Calculations on ordered Sn0.5Si1.5GeC (#8) with PET-MAD-S 1.6 (machine-learned potential) yield an energy of formation of 0.4 eV/atom.